Calculated properties

VW2Se2S2 (P-1) by derived from Berry phases for the Born charges (r2SCAN+rVV10) => average W BEC 0.67 e